First-principles data

## In6NP5 (#156)
PBEsol results
bulk modulus B: 71 GPa

## MnCoPtNi (#47)
HSE06 results
bulk modulus B: 148 GPa

## LiTiPdAl (F-43m)
vdW-DF-cx results
bulk modulus B: 121 GPa

## LaAu4In (#216)
HSE06 results
bulk modulus B: 105 GPa

## ordered In0.5Al0.5Sn (#123)
PBEsol results
bulk modulus B: 51 GPa

## KAsS2 (#164)
LDA results
bulk modulus B: 54 GPa

## Ti3MoC4 (R-3m)
HSE06 results
bulk modulus B: 303 GPa

## LiZnSBr (#156)
PBEsol results
bulk modulus B: 45 GPa

## InB4P4Sb (#44)
PBEsol results
bulk modulus B: 125 GPa

## NbIrSn (#216)
PET-OMAD-S (machine-learned potential) results
bulk modulus B: 180 GPa

## In3Al3NP5 (#156)
GFN1-xTB (tight binding) results
bulk modulus B: 70 GPa

## Ti4Pt (#166)
PET-OMat-S (machine-learned potential) results
bulk modulus B: 128 GPa

## Mg6Te5S (#157)
PBEsol results
bulk modulus B: 39 GPa

## NaSnAs (#186)
rev-vdW-DF2 results
bulk modulus B: 28 GPa

## SrPbCl4 (#123)
optB88-vdW results
bulk modulus B: 38 GPa

## TlLiCu2Br4 (#23)
PBEsol results
bulk modulus B: 15 GPa

## Hg4ZnSe2Te3 (#44)
Stillinger-Weber (force field) results
bulk modulus B: 48 GPa

## LaRh2PtB (#123)
PBEsol results
bulk modulus B: 187 GPa

## Ti3AuZn2 (P4mm)
r2SCAN results
bulk modulus B: 133 GPa

## Al2SnI6 (#146)
rVV10 results
bulk modulus B: 13 GPa

## SnPbAuBr7 (#1)
PET-MAD-S 1.6 (machine-learned potential) results
bulk modulus B: 14 GPa

## Fr2NaTlF6 (#225)
PET-MAD-S 1.6 (machine-learned potential) results
bulk modulus B: 46 GPa

## VTaNbC3 (#164)
PET-OMat-S (machine-learned potential) results
bulk modulus B: 290 GPa

## CaPdO3 (#63)
PET-OMAD-S (machine-learned potential) results
bulk modulus B: 153 GPa

## Ni6SnSb (P-6m2)
vdW-DF2 results
bulk modulus B: 119 GPa

## PdSnTe (#216)
PBEsol results
bulk modulus B: 85 GPa

## AlGa2PAs2 (#119)
GFN1-xTB (tight binding) results
bulk modulus B: 63 GPa

## CuScSe2 (#123)
PBEsol results
bulk modulus B: 90 GPa

## SrZnAsI (#166)
PET-OMat-S+D3(BJ) (machine-learned potential) results
bulk modulus B: 28 GPa

## ordered GeS0.6Se0.4 (#12)
PET-OMAD-S (machine-learned potential) results
bulk modulus B: 67 GPa

## HfPtZn (#63)
HSE06 results
bulk modulus B: 167 GPa

## Rb2TeBr4I2 (#87)
HSE06 results
bulk modulus B: 7 GPa